First-principles data

LaAgZnAs2 (space group P2/m) was studied in r2SCAN, where its density equals 6.76 g/cm³, its energy above competing phases equals 1 meV/atom and its cohesive energy equals 3.63 eV/atom.
tetragonal Y-Zn-Sn compound YZnSn₂ (space group P4/nmm) was studied in r2SCAN, where its density equals 7.00 g/cm³, its energy above competing phases equals 32 meV/atom, its cohesive energy equals 3.51 eV/atom and its states at Fermi level equals 0.39 per eV per atom.
tetragonal Cd₂GeSiP₄ (space group I4̄) was studied in r2SCAN, where its density equals 4.27 g/cm³, its energy above competing phases equals 0 meV/atom and its cohesive energy equals 3.26 eV/atom.
Within r2SCAN, tetragonal Sc₂IrO₆ (scandium iridium oxide) (space group P4₂/mnm) is found to have a density of 5.98 g/cm³, an energy above competing phases of 47 meV/atom and a cohesive energy of 6.00 eV/atom.
tetragonal Co-Ni-Ga compound CoNiGa₂ (space group P4/mmm) was studied in r2SCAN, where its density equals 9.02 g/cm³, its energy above competing phases equals 35 meV/atom, its cohesive energy equals 4.04 eV/atom and its states at Fermi level equals 0.35 per eV per atom.
monoclinic Ti₄MoC₅ (titanium molybdenum carbide) (space group C2/m) was studied in r2SCAN, where its density equals 5.70 g/cm³, its cohesive energy equals 7.06 eV/atom and its states at Fermi level equals 0.279 per eV per atom.
ThB2C (space group R-3m) was studied in r2SCAN, where its density equals 8.89 g/cm³, its energy above competing phases equals -6 meV/atom, its cohesive energy equals 7.08 eV/atom and its states at Fermi level equals 0.17 per eV per atom.
tetragonal PdPtGe (palladium platinum germanide) (space group P4/nmm) was studied in r2SCAN, where its density equals 13.01 g/cm³, its energy above competing phases equals 35 meV/atom, its cohesive energy equals 5.00 eV/atom and its states at Fermi level equals 0.16 per eV per atom.
Within r²SCAN+rVV10, monoclinic Na₂S₄O₆·2H₂O (space group C2) is found to have a density of 2.22 g/cm³, an energy above competing phases of 41 meV/atom and a cohesive energy of 3.91 eV/atom.
tetragonal ZrMn₄Si₂ (zirconium manganese silicide) (space group P4₂/mnm) was studied in r2SCAN, where its density equals 6.14 g/cm³, its energy above competing phases equals 39 meV/atom, its cohesive energy equals 4.44 eV/atom and its states at Fermi level equals 0.49 per eV per atom.
antiperovskite Ni₃CuN was studied in r2SCAN, where its density equals 8.30 g/cm³, its energy above competing phases equals -16 meV/atom, its cohesive energy equals 4.55 eV/atom and its states at Fermi level equals 0.65 per eV per atom.
Within r2SCAN, tetragonal Hf-Co compound Hf₂Co (space group I4/mcm) is found to have a density of 12.85 g/cm³, an energy above competing phases of 63 meV/atom, a cohesive energy of 6.03 eV/atom and a states at Fermi level of 0.67 per eV per atom.